Simulation summary

We ran HSE on cubic CdLi2Ge (Fm-3m) (crystal structure from r2SCAN) (remark: the lattice has imaginary phonons at 295 K in one or more functionals) and found that its specific Sharvin conductance, (001) plane is 0.566 ×10¹⁵ S/m², its specific Sharvin conductance, (110) plane is 0.621 ×10¹⁵ S/m² and its specific Sharvin conductance, (111) plane is 0.626 ×10¹⁵ S/m².
We ran ωB97X-D3(BJ) on gaseous TaF⁻ (quartet, anion of: tantalum monofluoride) and found that its charge on the Ta atom from Hirshfeld population analysis (HPA) is -0.68 e, its charge on the F atom from Hirshfeld population analysis (HPA) is -0.32 e, its net Hirshfeld spin population at the Ta site is 2.96 and its net Hirshfeld spin population at the F site is 0.04.
When adsorbed CH2CCHC on the Si-terminated (011) facet of PtSi (axes chosen so that b < a < c) is calculated with RPBE//rev-vdW-DF2 (remark: the same calculation in rev-vdW-DF2 missed its lab check), the E_f (vs. CH4(g), H2(g)) is 6.58 eV.
When Zn(C) in cubic carbon (Fd-3m) (1×10²⁰ cm⁻³ of defects in the -2 charge state, neglecting phonon-carrier scattering) is calculated with PBEsol (partly with r²SCAN force constants) + T-matrix and Boltzmann transport (remark: the same calculation in r2SCAN missed its lab check on dopants that give free carriers; from a small supercell, whose images affect the defect strongly), the average phonon-defect scattering rate at 4 THz due to the mass difference only is 1.2 ns⁻¹, the average phonon-defect scattering rate at 6 THz due to the mass difference only is 10 ns⁻¹, the average phonon-defect scattering rate at 8 THz due to the mass difference only is 83 ns⁻¹, the average phonon-defect scattering rate at 12 THz due to the mass difference only is 250 ns⁻¹, the average phonon-defect scattering rate at 16 THz due to the mass difference only is 75 ns⁻¹ and the average phonon-defect scattering rate at 24 THz due to the mass difference only is 78 ns⁻¹.
When the second transition state in the aqueous cleavage of the Si-O bond of Si-OH at a corner of the cage Si4O6, whose other corners bear H (a cluster model of SiO2) by HF with H3O⁺ (3 further explicit waters, etchant at 1 mol/L, its parts already together, associative path; at this point: H transfer) is calculated with ωB97M-V/SMD//B3LYP-D4, the Wiberg bond index of the Si–O bond to the leaving group is 0.60, the intrinsic atomic orbital (IAO) charge on the Si center is 1.92 e and the IAO charge on the leaving O is -0.73 e.
We ran PBE0-D3(BJ) on the gas-phase reaction GaBr3(thf) → GaBr3 + THF (thf: tetrahydrofuran) (remark: this method missed its lab check) and found that its BDE_298 is 102.3 kJ mol⁻¹ and its entropy change of the reaction at 298 K and 1 bar is 164 J/(mol K).
We ran transition-state theory on ωB97M-V//r²SCAN+rVV10 on the reaction [C2H5O]* + HfI4 → I* + [C2H5O]HfI3 at a full inhibitor layer of ethanol (bound by EtOH + OH* → C2H5O* + H2O; 5.9 per nm²), less one molecule per cell, on amorphous HfO2 film surface with an areal OH density of 6.7/nm² (A = 1.19 nm², P = 10 Pa) (remark: not checked against measurements; a lower path may exist; from a constrained structure, not a true saddle; one patch of a glass that a learned potential made; the top may be a constrained point on the way into the layer; with estimated vibrations) and found that its Arrhenius activation energy of the reaction from the adsorbed state at 250 °C is 0.62 eV, its log10 of the first-order rate constant for reaction of the adsorbed species, in s⁻¹, at 250 °C is 6.1 and its log10 of the reaction probability at 250 °C is -3.8.
When an isolated Pd adatom on Mo(110) is calculated with r²SCAN+rVV10 (remark: this method missed its lab check on barriers), the minimum activation energy for surface diffusion by hopping is 0.453 eV.
We ran LAK on r²SCAN geometries on a Ga atom (bonded to 4 O; 2.38 Å from the defect) at interstitial H (charge -1; as a hydroxyl; nearest metals Ga at 2.4 Å, In at 2.5 Å, Zn at 2.7 Å, In at 2.9 Å and In at 3.0 Å) in InGaZnO4 in a low-density amorphous state at 4.75 g/cm³ (remark: such values missed their lab check; a learned potential made the glass; metals trap two of the electrons, and in HSE06 such forms are almost never as stable as charge +1; the sign means little, as η is near 1) and found that its ⁷¹Ga NMR quadrupolar coupling parameter C_Q is 19.7 MHz.
We ran HSE06 on r²SCAN geometries on an O atom (bonded to 2 In, 1 Ga and 1 Zn; 2.91 Å from the defect) at interstitial H (charge -1; as H on metal; nearest metals Zn at 1.7 Å, Zn at 1.8 Å, In at 2.1 Å, In at 3.1 Å and In at 3.3 Å) in amorphous In-Ga-Zn-O (In:Ga:Zn = 2:1:1) (remark: such values missed their lab check; a learned potential made the glass; usually not the lowest form at this charge) and found that its ¹⁷O QCC (C_Q) is 2.45 MHz.
When an adlayer of BH on W(110) (1.14 nm² cell) is calculated with optB88-vdW//rev-vdW-DF2 (remark: lies above a mixture of thinner and denser layers in rev-vdW-DF2), the average formation energy per adsorbate at a coverage of 2.6 nm⁻², relative to gas-phase BH3 and H2 is -1.90 eV and the average formation energy per adsorbate at a coverage of 10.5 nm⁻², relative to gas-phase BH3 and H2 is -1.85 eV.
We ran transition-state theory on HSE06-D3(BJ)//r²SCAN+rVV10 on the reaction O-TaCl4* + Si2H6 → O-TaHCl3* + SiH2(SiH3)Cl (ligand swap with a co-reactant; following O-H* + TaCl5 → O-TaCl4* + HCl; the grafted Ta is bonded to one O and one OH of the surface) on silanol-terminated SiO2(101) in the α-cristobalite structure, αOH = 4.9 OH/nm² (single silanols only) (surface cell area 1.63 nm²) (remark: not checked against measurements) and found that its log10[k(300 °C)/s⁻¹], starting from the adsorbed state is 2.9 and its log10[k(400 °C)/s⁻¹], starting from the adsorbed state is 4.2.